Simulation summary

We ran PBEsol (partly with r2SCAN force constants) + T-matrix and Boltzmann transport on iron in an interstitial position in wurtzite GaN in P6₃mc (orientation-averaged, defect charge +2, spin moment 4 μB, concentration 1·10²⁰ cm⁻³, neglecting scattering by free electrons and holes) (remark: the same calculation in r2SCAN missed its lab check on dopants that give free carriers; the defect's scattering is probably a little low; leaves out scattering by the defect's spin or reorientation) and found that its reduction in lattice thermal conductivity at 300 K is 60 % and its thermal resistivity increment ΔW (300 K) is 6.7 m K/kW.
When manganese on the indium site in ZnInGaO₄ in R3m (modeled as ordered, 1 x 10^20 defects per cm^3 of charge +1 and 3 unpaired spins, ignoring phonon scattering by free carriers, mean over all directions) is calculated with PBEsol (partly with r2SCAN force constants) + T-matrix and Boltzmann transport (remark: the same calculation in r2SCAN missed its lab check on dopants that give free carriers; the defect's scattering is probably a little low; leaves out scattering by the defect's spin or reorientation; the change in the bonds probably reaches beyond the atoms calculated; the real, disordered material conducts heat much less well; probably a little high, from the phonon mesh), the reduction in lattice thermal conductivity at 300 K is 11 % and the thermal resistivity increment ΔW (300 K) is 5.2 m K/kW.